Relaxed structures from a DFT study of interstitial O near the interface of amorphous HfO2 on amorphous InGaZnO4

They can include metastable forms and reference structures, such as a clean host or a free molecule. Learned potentials proposed many of the starting structures, and made any amorphous part.

A periodic cell (Ga40Hf80In40O321Zn40, charge -2), relaxed in HSE06:
521
Lattice="11 11 0 -11 11 0 0 0 26.3517" pbc="T T T"
O -4.931 8.33 0.046
O 6.014 8.432 0.032
O 8.021 12.075 0.008
O -3.106 11.879 0.079
In 1.735 9.32 0.225
In 1.668 20.16 0.243
O 4.408 16.717 0.355
O 4.258 5.751 0.454
O -5.817 11.04 0.454
O -7.53 8.254 0.593
O 4.907 11.204 0.598
Ga 0.866 4.296 0.707
O 3.401 8.261 0.757
In -1.335 2.068 0.897
O -0.601 5.602 0.886
Zn -5.792 12.978 1.004
In -1.463 13.107 0.951
Ga 1.125 15.147 0.974
O 0.159 18.72 0.983
O 0.21 7.964 1.088
Zn 5.183 13.075 1.076
O 7.663 9.674 1.372
O -3.362 9.665 1.523
Zn 6.978 7.471 1.553
Zn -3.969 7.565 1.629
O -3.946 16.382 1.581
O -3.804 5.444 1.721
Ga -2.059 16.386 1.744
In -6.199 9.543 1.802
In 4.886 9.558 1.799
In -9.11 11.952 1.825
O -0.193 16.191 1.792
O 0.739 21.195 1.814
O 0.716 2.746 1.927
In -1.277 9.554 1.876
O 0.786 10.26 1.865
Zn 7.302 11.537 1.893
In -1.295 20.395 1.85
O 1.813 5.296 2.003
In 1.965 11.98 2.023
Zn -3.735 11.523 2.062
O 2.155 16.261 2.136
Ga -1.99 5.483 2.248
O -7.394 13.111 2.184
O 0.818 13.704 2.171
In 3.722 17.572 2.151
In 3.602 6.599 2.277
O -2.162 7.43 2.336
O 6.651 13.391 2.349
O -2.2 18.271 2.307
Ga 0.606 6.725 2.426
O 3.69 13.139 2.356
O -4.491 13.322 2.465
O -1.743 3.641 2.618
O -1.736 11.73 2.607
O -1.933 14.598 2.611
Ga 0.697 17.669 2.559
O 9.234 11.838 2.651
O -5.633 7.747 2.757
O 5.37 7.724 2.759
O -7.796 10.435 2.81
Zn -4.837 15.194 2.81
Zn 2.966 3.737 2.91
O 3.239 10.352 2.917
Zn 6.242 15.176 2.94
O 2.036 18.857 2.943
Zn 3.028 14.725 3.14
O 1.924 7.753 3.158
O 5.947 10.809 3.349
O -5.154 10.784 3.395
O 4.498 4.863 3.475
Ga -9.366 9.58 3.54
O -0.541 5.881 3.64
Ga 1.61 9.557 3.601
O 4.621 15.923 3.588
Zn -6.749 11.922 3.692
In 0.12 3.808 3.758
Zn 4.312 11.828 3.753
Zn 8.161 13.38 3.785
In 0.026 15.039 3.782
O -0.687 9.287 3.943
Zn -2.945 13.486 3.892
O -0.726 20.245 3.895
O 1.229 11.536 4.127
O -9.794 11.562 4.051
O -0.186 17.153 4.146
O -3.339 5.974 4.543
In -1.891 7.597 4.517
In 10.187 11.312 4.549
In -1.829 18.454 4.514
O 2.002 3.981 4.59
In -0.811 11.409 4.566
O -3.375 16.936 4.608
In -5.229 7.114 4.712
In 5.833 7.157 4.726
O 1.956 14.964 4.737
Ga 6.895 10.336 4.827
O 3.709 6.848 4.932
O 7.325 8.605 4.941
Ga -4.175 10.347 4.859
O -3.749 8.609 4.984
O 6.829 14.243 5.039
O 3.661 17.878 4.978
O -0.759 2.613 5.172
O 8.198 11.646 5.234
O -2.842 11.665 5.216
O -0.804 13.688 5.15
O -4.257 14.22 5.167
O -8.963 9.413 5.401
O -7.269 12.643 5.4
O 3.768 12.629 5.415
O 2.021 9.388 5.467
In 3.627 4.848 5.552
In 3.571 15.904 5.616
Ga -3.756 4.803 5.893
Zn 5.449 13.162 6.028
Ga -3.792 15.788 5.966
Ga 3.009 8.005 6.138
In -9.01 11.584 6.051
In 2.006 11.627 6.091
Zn -5.613 13.126 6.131
Ga -8.017 8.05 6.17
O -5.371 5.61 6.343
O 5.59 5.61 6.349
O -5.021 11.073 6.347
O 6.002 11.059 6.302
O -1.078 7.507 6.451
O -0.065 10.777 6.481
O -0.052 21.721 6.472
O -1.21 18.562 6.577
O 4.739 8.489 6.738
Zn 0.385 8.812 6.72
O -6.284 8.502 6.771
Zn 0.327 19.763 6.758
Ga -0.366 3.046 6.911
Ga -0.363 14.069 6.898
Ga -3.277 11.989 7.073
Ga 7.73 11.983 7.064
O 0.055 4.756 7.439
O -2.692 4.93 7.403
O 1.818 7.413 7.385
O 1.781 18.45 7.406
Ga -6.149 10.17 7.502
Ga 4.865 10.172 7.454
O 0.011 15.768 7.48
O -2.731 15.895 7.48
O 0.986 1.91 7.573
O 3.272 4.513 7.575
Ga -1.236 6.099 7.568
O 0.987 12.942 7.603
O 3.24 15.55 7.624
Ga -1.3 17.101 7.621
O -1.825 2.192 7.738
Zn -5.458 6.992 7.733
Zn 5.542 6.99 7.734
O -7.9 10.719 7.702
O 3.124 10.735 7.697
O -1.819 13.186 7.741
O 6.457 13.249 7.689
O -4.55 13.214 7.779
Zn 1.727 5.616 8.098
O -2.565 10.612 8.07
O 8.428 10.618 8.084
Zn 1.674 16.634 8.123
In -0.626 11.408 8.41
In 10.378 11.39 8.393
O 7.17 7.311 8.702
O -3.862 7.361 8.731
O 0.575 9.558 8.8
O 0.563 20.554 8.844
In -3.217 3.489 8.898
O 5.719 10.443 9.039
In -3.19 14.426 8.976
Zn 2.009 2.319 9.12
O -5.296 10.445 9.077
Ga 2.345 10.024 9.244
Zn 2.021 13.303 9.161
Ga 4.203 4.56 9.259
O 4.518 6.445 9.286
O -0.808 6.711 9.311
In 7.535 9.22 9.271
In -3.475 9.267 9.307
Ga -8.668 10.044 9.267
Ga 4.175 15.594 9.28
O 4.452 17.5 9.263
Zn 5.486 12.437 9.432
O -0.773 17.65 9.37
Zn -5.507 12.424 9.506
O -7.087 13.729 9.554
O 3.925 13.734 9.565
Ga -0.131 8.359 10.026
O 3.615 8.918 9.963
O -4.898 15.486 10.043
O 6.074 15.557 9.986
O 2.369 5.478 10.105
O -7.427 8.969 10.076
Ga -0.145 19.337 10.053
O 2.35 16.437 10.15
O -8.902 11.532 10.268
O 2.156 11.499 10.272
O 10.061 11.935 10.337
O 7.15 13.029 10.267
O -0.903 11.933 10.373
O -3.824 12.959 10.377
In 6.331 6.609 10.547
O -2.073 4.035 10.623
In -4.736 6.685 10.563
Ga 3.148 7.177 10.55
O -1.733 9.071 10.607
Ga 3.098 18.182 10.555
O -1.764 20.014 10.598
O -2.056 14.965 10.715
Ga -1.462 5.765 10.775
Ga -1.414 16.692 10.82
O 1.321 2.864 10.877
O 1.363 7.985 11.041
Ga 4.886 9.893 11.043
O 1.372 13.787 10.969
O 6.429 8.787 11.074
O -4.541 8.863 11.132
Ga -6.123 9.903 11.135
O 1.329 18.928 11.077
O -6.065 11.732 11.318
O 5.036 11.712 11.289
In 8.318 11.762 11.343
Zn 0.595 0.657 11.523
Zn 0.646 11.707 11.544
In -2.593 11.753 11.461
Ga 1.653 4.503 11.607
O -2.887 6.534 11.619
In -7.703 12.935 11.564
In 3.391 12.896 11.572
O -2.85 17.458 11.639
Zn -4.186 14.415 11.737
Zn 6.789 14.467 11.664
Ga 1.663 15.451 11.675
O -0.054 5.327 11.859
O 4.555 6.748 11.904
O -6.509 6.805 11.859
O -0.062 16.232 11.977
O 3.435 3.994 12.155
O 3.453 14.963 12.188
In -1.142 3.334 12.465
In -2.438 19.474 12.548
O 0.221 20.987 12.541
In -2.395 8.536 12.555
O 0.29 10.053 12.585
In -1.171 14.369 12.649
O 4.155 9.453 12.702
Ga 4.467 5.229 12.925
Ga 1.037 8.405 12.917
O -6.734 9.526 12.863
O 8.04 10.548 12.936
O 7.894 13.245 12.877
Ga 4.431 16.299 12.865
O -3.03 13.242 13.006
Ga 1 19.384 12.961
O -0.275 1.607 13.075
O -2.893 10.583 13.091
O 6.15 15.613 13.126
O -0.202 12.659 13.202
Zn 5.467 8.251 13.33
O 2.681 12.092 13.345
O -8.459 12.202 13.341
O -4.826 15.505 13.252
O 1.988 6.767 13.372
O -0.623 7.585 13.371
O 1.975 17.787 13.427
O 1.047 3.997 13.523
O -0.642 18.542 13.47
Zn -5.379 8.508 13.619
Zn -3.337 5.9 13.7
O 1.159 15.022 13.652
O 7.172 7.665 13.8
O -1.703 4.742 13.912
O -3.719 7.764 13.895
Zn 10.182 10.825 13.868
Zn -3.301 16.849 13.851
Hf 0.183 5.813 14.098
Zn 3.265 10.36 14.115
Zn -7.77 10.537 14.095
Zn -0.599 10.82 14.057
O -1.653 15.737 14.168
Hf 0.23 16.815 14.253
Hf 1.312 2.262 14.537
Hf 7.294 12.04 14.55
Hf 1.454 13.198 14.47
O 1.814 8.916 14.715
Hf -3.453 12.031 14.728
O 4.234 16.607 14.689
O 1.895 20.012 14.677
O 4.236 5.511 14.752
O 5.497 13.307 14.973
Hf 2.98 7.208 15.181
O 4.698 8.262 15.183
Hf 3.054 18.312 15.171
O 8.857 10.927 15.298
O -5.303 13.197 15.297
O -6.166 8.264 15.42
Hf 5.572 15.261 15.377
O -1.903 11.037 15.474
O -10.424 11.476 15.491
Hf -5.404 15.2 15.492
O -0.396 2.853 15.594
O -3.733 5.179 15.643
O 5.968 10.916 15.617
O 0.714 11.401 15.579
O 1.638 5.779 15.704
O -4.745 10.752 15.771
O 8.132 13.348 15.793
O 1.694 16.922 15.807
O 2.574 2.912 15.93
O -0.785 5.94 15.934
O -2.483 13.445 15.865
O 2.846 13.682 15.906
O 0.178 13.904 15.925
O -3.779 16.276 15.867
O 3.317 10.738 16.045
O -7.722 10.956 16.012
Hf -1.894 4.262 16.053
O -0.688 16.966 16.167
Hf -1.845 15.346 16.405
Hf -1.173 1.209 16.482
Hf 4.434 12.309 16.483
O 7.588 8.417 16.623
Hf 5.797 9.123 16.624
Hf -9.615 9.949 16.635
Hf 1.317 9.741 16.703
Hf -6.158 11.952 16.761
Hf -0.897 12.288 16.787
O -3.32 7.659 16.877
Hf -4.853 8.919 16.866
O -0.096 19.436 16.94
O 2.461 7.866 17.085
O -0.123 8.177 17.084
O 2.54 19.009 17.073
O 5.374 15.285 17.325
Hf 0.702 6.349 17.386
O -5.718 15.23 17.413
Hf 0.821 17.72 17.485
O 0.203 4.21 17.618
Hf 1.589 14.237 17.552
O 10.507 10.7 17.736
Hf 2.126 3.413 17.773
O 5.139 7.448 17.776
O -0.6 10.473 17.79
Hf -1.934 19.933 17.848
O -2.555 4.613 17.916
O -0.492 14.81 17.931
O -5.732 7.506 18.036
O 5.761 12.508 17.974
Hf -4.16 5.997 18.126
Hf -1.889 8.547 18.112
O -2.9 15.527 18.136
Hf -4.376 17.078 18.076
O -6.039 10.146 18.234
O -4.761 12.485 18.21
O -1.568 2.025 18.28
O -3.417 9.858 18.29
O -7.259 13.095 18.274
O 3.343 13.282 18.329
O 5.125 9.938 18.415
O 2.294 10.174 18.353
O -8.764 10.287 18.366
O 0.902 12.599 18.413
O 8.034 10.555 18.455
O -1.913 12.621 18.5
O 1.949 16.068 18.469
O 2.303 5.305 18.603
O 1.267 2.011 18.839
O -2.91 18.31 18.88
Hf -7.438 8.522 18.976
Hf 3.603 8.504 18.97
Hf 5.167 14.197 19.144
O -0.375 17.244 19.087
Hf -1.014 3.771 19.23
O -0.38 6.062 19.267
O -2.835 7.069 19.255
Hf -5.439 14.192 19.285
Hf -1.64 14.481 19.536
O 1.695 18.727 19.507
Hf 9.737 11.44 19.598
O -5.2 16.357 19.648
O -5.168 5.228 19.671
O 1.7 7.779 19.663
Hf -4.622 10.989 19.654
Hf -1.099 11.206 19.714
Hf 6.335 11.272 19.652
Hf 2.588 11.735 19.7
Hf -8.252 11.811 19.682
O -1.029 19.971 19.808
O -0.978 8.974 19.927
O 6.817 13.47 20.133
O 4.568 12.241 20.348
O -3.687 14.037 20.321
Hf 1.234 16.651 20.318
Hf 1.402 5.817 20.368
O -6.078 12.306 20.442
O -2.28 4.649 20.519
O -7.809 9.918 20.538
Hf -1.718 17.945 20.498
O -6.748 7.548 20.617
O 4.289 7.547 20.601
O 3.133 9.879 20.604
O 0.723 11.035 20.621
O -10.397 11.147 20.57
O -1.175 2.186 20.72
O 0.568 4.019 20.661
O -2.858 10.954 20.7
O 0.331 14.936 20.685
O -6.692 14.754 20.786
O 4.146 14.785 20.783
Hf -1.725 6.548 20.924
O 8.15 11.196 20.852
O -1.147 12.921 20.872
O -2.096 16.005 20.882
Hf 0.779 20.12 20.975
Hf 0.898 9.045 21.055
O 6.034 9.875 21.172
O -4.955 9.773 21.374
O -8.532 12.929 21.387
O 2.281 12.957 21.371
Hf 4.577 5.707 21.534
Hf 4.656 16.666 21.535
O 0.123 18.026 21.573
Hf -3.461 3.469 21.727
O 0.171 7.011 21.72
Hf 0.543 2.195 21.767
O -3.02 7.75 21.846
O 2.488 16.864 21.871
O -2.921 18.787 21.879
O 2.508 5.869 22.006
Hf 0.44 13.275 21.995
O -4.48 5.152 22.218
Hf -6.761 9.155 22.224
Hf 7.909 9.767 22.248
Hf -3.356 14.928 22.161
O -4.583 16.478 22.161
Hf 4.344 9.22 22.277
Hf -3.032 9.688 22.335
Hf 4.143 13.271 22.321
Hf -6.709 13.297 22.359
O 2.12 19.631 22.446
O -0.752 20.559 22.416
O -0.889 9.549 22.523
O 2.16 8.639 22.584
O -2.062 5.562 22.842
O -6.849 11.179 22.815
O 4.2 11.17 22.875
O 6.153 13.379 22.879
O -5.888 7.321 23.034
O -4.679 13.544 23
O 4.859 7.305 23.111
O 4.184 4.25 23.224
O 4.139 15.243 23.185
O -2.337 2.816 23.288
Hf 1.531 17.931 23.347
O 0.722 0.804 23.358
O 0.405 3.341 23.442
O -2.059 13.829 23.351
Hf -3.764 6.675 23.519
Hf 1.543 6.949 23.47
O 0.668 11.789 23.489
Hf -4.025 17.946 23.508
O 6.546 9.077 23.616
O -2.627 16.344 23.593
O 0.538 14.407 23.654
O 8.561 10.808 23.937
O -2.448 11.065 23.927
O -3.738 8.731 24.037
Hf -1.307 4.339 24.306
O -7.674 13.049 24.294
O 3.277 13.043 24.28
O -0.042 17.103 24.347
Hf -0.47 21.41 24.276
O -7.015 9.202 24.421
Hf -0.559 10.391 24.358
O 0.055 6.009 24.544
O 3.815 9.262 24.64
O -4.846 11.263 24.569
Hf -3.49 12.809 24.552
Hf -1.212 15.328 24.609
O 2.923 17.312 24.628
O 2.889 6.283 24.727
Hf 7.202 13.077 24.705
O 0.698 19.64 24.748
O -5.12 5.781 24.818
O 6.171 11.323 24.81
Hf 1.245 2.074 24.922
O 0.625 8.611 24.865
Hf -6.861 11.164 24.858
O -2.729 18.885 24.853
O 5.913 5.93 24.967
Hf 4.152 11.207 24.951
Hf 1.252 13.012 25.09
Hf 3.977 4.359 25.199
O -2.546 6.396 25.244
Hf 4.031 15.327 25.151
Hf -6.427 7.38 25.272
Hf 4.474 7.417 25.427
O -2.798 3.699 25.572
Hf 7.479 9.793 25.557
Hf -0.95 18.403 25.625
O 5.561 14.043 25.738
O -0.114 0.859 25.795
Hf -0.848 7.251 25.842
Hf -3.725 9.927 25.777
O -2.723 14.32 25.759
O -0.259 3.351 25.881
O -1.692 9.218 25.852
O -0.285 11.8 25.879
O -5.512 14.15 25.856
O 2.252 3.651 25.988
O -1.384 20.518 26.017
O -8.596 11.265 26.09
O 2.315 11.382 26.127
O -0.122 14.329 26.123
O 2.395 14.569 26.105
Zn -4.144 15.667 26.133
Zn -4.076 4.986 26.242
O -1.806 16.686 26.214
